{"formula": "zinc-blende indium phosphide", "case": "Sb replacing In (Sb_{In}), charge 0, atom: P with 3 In at 2.57 Å and 1 Sb at 2.65 Å, 2.7 Å from the defect", "xc": "r2SCAN ΔSCF", "remark": "such values missed their lab check, which had only other elements; one k-point can split like atoms by about 0.3 eV", "change in phosphorus 2p binding energy from its perfect-crystal value [eV]": -0.08, "initial-state P 2p binding-energy shift with respect to the pristine crystal [eV]": 0.19, "final-state contribution to the P 2p core-level shift relative to the perfect crystal [eV]": -0.27}
{"formula": "4H-silicon carbide", "case": "B-P pair (B_{C}–P_{Si}), 4H polytype, charge 0, on the C site with 4 Si at 1.89 Å and the Si site with 4 C at 1.88 to 1.89 Å, atom: P with 3 C at 1.84 Å and 1 B at 1.85 Å, part of the defect", "xc": "r2SCAN ΔSCF", "remark": "such values missed their lab check, which had only other elements", "P 2p core-level shift with respect to P_Si in the +1 charge state [eV]": -1.26, "initial-state component of the P 2p XPS chemical shift, referenced to phosphorus substituting for silicon in the +1 charge state [eV]": -1.22, "final-state relaxation contribution to the P 2p BE shift (reference: P on the Si sublattice at charge +1) [eV]": -0.04}
{"formula": "α-gallium nitride", "case": "P-P pair (P_{N}–P_{N}), charge +2, atom: P with 4 Ga at 2.26 to 2.53 Å and 1 P at 2.33 Å, part of the defect", "xc": "HSE06 ΔSCF on r2SCAN geometries", "remark": "such values missed their lab check, which had only other elements", "P 2p core-level shift with respect to P_Ga in the +2 charge state [eV]": -4.04}
{"formula": "zinc-blende gallium phosphide", "sg": "F-43m, No. 216", "case": "Si replacing Ga (Si_{Ga}), charge +1, atom: P with 1 Si at 2.28 Å and 3 Ga at 2.40 Å, 2.3 Å from the defect", "xc": "HSE06 ΔSCF on r2SCAN geometries", "remark": "such values missed their lab check, which had only other elements", "change in phosphorus 2p binding energy from its perfect-crystal value [eV]": 0.72}